DFT results

Within r2SCAN meta-GGA, an Au dopant on a Cu site (AuCu) in SrCuGe (P213) (substituted fraction x = 1/8) is found to have a cell parameter a of 6.555 angstrom, an average distance from the impurity site to the 3 nearest atoms of 2.506 angstrom and a ΔV_atom/V_atom of 1.408 %.

Within HSE06 hybrid DFT, a Bi dopant on a Se site (BiSe) (site 1 of 3) in Ag3PSe4 (Pmn21) (substituted fraction x = 1/16) (remark: doubtful: this method may have relaxed the cell to another structure than the given one) is found to have a substitutional energy of 1.53 eV.

The (010) surface of Pb2SnS3 (Imm2) (8.8 Å thick film) was studied in SCAN (remark: doubtful: it includes the strain energy of another functional's geometry), where its specific surface energy equals 0.30 J/m2.

A Pb dopant on a Nb site (PbNb) in δ′-niobium nitride (substituted fraction x = 1/18) was studied in DFT (PBEsol), where its near-Fermi-level density of states (DOS, window half-width ≈ 0.4 eV) equals 0.256 states/eV per atom.

Within HSE06 hybrid DFT, Cd substituting for Mg in Mg2AuZn3 (R-3m) (1 in 8) (remark: doubtful: it includes the strain energy of another functional's geometry) is found to have a substitutional energy of 0.39 eV.

Rb2AgCl7 (C2/m) was studied in MGGAC (remark: doubtful), where its harmonic mean of the directional hole effective masses equals 3.999 m₀.

Within HSE06 hybrid DFT, TaMn4Al3 (P4/mmm) is found to have a total magnetic moment per atom of 1.56 μB/atom.

Within DFT-LDA, Pb substituting for La (site 1 of 2) in cubic La2O3 (Ia-3) (1 in 16) is found to have a total spin magnetic moment of the cell of 0.998 Bohr magnetons and a maximum site-projected spin moment of 0.202 Bohr magnetons.

Within PET-OMAD-S (machine-learned potential), a Si dopant on a Ge site (SiGe) (4-fold site) in Sr2Pt4AlGe3 (P-4m2) (substituted fraction x = 1/12) is found to have a substitutional energy of -0.34 eV.

Within DFT (PBEsol), the (100) surface of LaBS3 (P21/m) (15.1 Å film) is found to have an electron affinity χ of 4.18 eV.

Within r2SCAN meta-GGA, a neutral Ag vacancy defect (VAg) in SrAgSi (P63/mmc) (24-atom supercell) is found to have a near-Fermi-level density of states (DOS, window half-width ≈ 0.4 eV) of 0.727 states/eV per atom.

Within DFT (PBEsol), the (110) surface of Cs3CoH6 (Fm-3m) (9.3 Å film) is found to have a specific surface energy of 0.34 J/m2.

Sb substituting for Sn (4-fold site) in Sr2Ag4GaSn3 (C222) (1 in 9) was studied in DFT (PBEsol), where its substitutional energy equals -0.12 eV.

A W dopant on an Al site (WAl) (site 1 of 4) in kyanite (Al2SiO5) (substituted fraction x = 1/8) was studied in HSE06 hybrid DFT, where its calculated largest spacing between adjacent energy levels near the Fermi level equals 3.246 eV, its calculated highest occupied to lowest unoccupied eigenvalue gap equals 3.204 eV, its total spin magnetic moment of the cell equals 3 Bohr magnetons and its maximum site-projected spin moment equals 1.638 Bohr magnetons. When undoped Al2SiO5 (kyanite, P-1) is measured, the band gap is 9.4 eV (300 K, normal-incidence specular reflectance).

Within mBEEF, V4C3Si (P63/mmc) (remark: doubtful: it includes the strain energy of another functional's geometry) is found to have a formation energy from the elements of -0.51 eV/atom.

Within HISS, ZnPbSe2 (P4/mmm) is found to have a near-Fermi-level density of states (DOS, window half-width ≈ 0.4 eV) of 0.149 states/eV per atom, a Voigt–Reuss–Hill shear modulus of 30.23 GPa, an aggregate Young's modulus Y (VRH) of 77.65 GPa, a formation energy referenced to the Fm-3m phases of PbSe and ZnSe of 187.9 meV per atom, a ν (Hill average) of 0.285 and a speed of sound (longitudinal, polycrystalline) of 3.696 km/s.

Within r2SCAN+D3(BJ), the (0001) surface of hcp Ba (P63/mmc) (7.1 Å film) is found to have a vacuum work function of 2.30 eV. In the lab, Ba (Im-3m) shows a work function of 2.5 eV (approximate value, photoelectric).

Within r2SCAN meta-GGA, Y3UBi4 (Pm-3m) is found to have an incompressibility of 57 GPa.

Within vdW-DF2, the (001) surface of Sc6Ru5Ag (Immm) (13.5 Å thick film) is found to have a calculated electronic band gap of 0.00 eV.

In8Si3GeO4 (C2) was studied in SevenNet-l3i5 (machine-learned potential), where its polycrystalline shear wave velocity equals 1.375 km/s and its Debye temperature ΘD from the average sound velocity equals 162.9 K.

A neutral O vacancy defect (VO) (next to 2 Hf and 1 Ti) in TiHf2NbO8 (Cmmm) (24-atom supercell, elemental reference states) was studied in HSE06 hybrid DFT (remark: doubtful: it includes the strain energy of another functional's geometry), where its energy of formation equals 7.03 eV.

Within DFT (PBEsol), a neutral Ge vacancy defect (VGe) (site 11 of 11) in SnGe11Si4 (P1) (32-atom supercell, elemental reference states) is found to have an energy of formation of 2.57 eV.

A neutral In vacancy defect (VIn) (next to 1 N) in In5NP4 (I-4) (30-atom supercell) was studied in r2SCAN meta-GGA, where its largest host-atom relaxation distance equals 2.461 angstrom.

Ta3Mo3CN5 (P2) was studied in r2SCAN meta-GGA, where its near-Fermi-level density of states (DOS, window half-width ≈ 0.4 eV) equals 0.311 states/eV per atom, its Voigt–Reuss–Hill shear modulus equals 230.9 GPa, its aggregate Young's modulus Y (VRH) equals 570.7 GPa, its formation energy referenced to the Pmm2 phases of TaMoN2 and TaMoC2 equals -65.34 meV per atom, its ν (Hill average) equals 0.236 and its speed of sound (longitudinal, polycrystalline) equals 7.445 km/s.

Within r2SCAN+SOC, BaAuAl2Ge (I4mm) is found to have a near-Fermi-level density of states (DOS, window half-width ≈ 0.4 eV) of 0.295 states/eV per atom.

A sheet of HfSn3S5Se3 (Pm) (1 layer) was studied in PET-MAD-S 1.6+D3(BJ) (machine-learned potential), where its cleavage energy Ecl equals 0.30 J/m2.

Within HSE06+D3(BJ), a neutral W vacancy defect (VW) in NbWS4 (P1) (36-atom supercell) is found to have a near-Fermi-level density of states (DOS, window half-width ≈ 0.4 eV) of 0.396 states/eV per atom.

Within r2SCAN meta-GGA, Ba3SrMg4Ag4 (Amm2) is found to have an average bond length from Sr to its 9 closest atoms of 3.578 angstrom.

Within HISS, NaLi3NpO5 (Cm) is found to have a total magnetic moment per atom of 0.10 μB/atom.

Within HSEsol, Ti3S4Se2 (P3m1) is found to have a near-Fermi-level density of states (DOS, window half-width ≈ 0.4 eV) of 0.131 states/eV per atom.

The (11-20) surface of BaFeO6I (P312) (7.9 Å thick film) was studied in r2SCAN meta-GGA (remark: not the ground state), where its ionization potential (IP) equals 6.15 eV.

The (0001) surface of Ni3Ge2 (R-3m) (18.3 Å thick film) was studied in DFT (PBEsol), where its near-Fermi-level density of states (DOS, window half-width ≈ 0.2 eV) equals 0.598 states/eV per atom.